Calculated properties

(101) surface of α-cristobalite SiO2 with 4.9 Q³ silanols/nm², band of the Si-O stretch of OH bonded to Hf and Si (mixed with the motion of the slab's own bonds; one mode per cell) at the reacting site before the step O-HfCl3* + NH3 → O-HfCl2(NH2)* + HCl (earlier: HfCl4 binds at O-H and loses Cl as HCl), cell area 1.6 nm²; r2SCAN+rVV10; ⟨d⟩ of the stretching bonds: 1.675 Å; longitudinal Cartesian force constant between the bonded atoms: 18.7 eV/Å²